Computed values

Formula  Symmetry  Case  Method  Computed band gap [eV]
ordered AlP0.5As0.5  P-4m2, No. 115  +4.5% shear deformation between [100] and [001]  PBE0  2.53
Ba2LaSbO6  R-3, No. 148  (0001) in-plane biaxial strain of -1%  DFT (PBE)  3.94
ScTaO4  Cmmm, No. 65  (001) in-plane biaxial strain of -2.4%  PBE0  4.89
GeBr4  P-43m  +4.5% biaxial strain in the (001) plane, other dimensions held  HSE06@PBE  3.72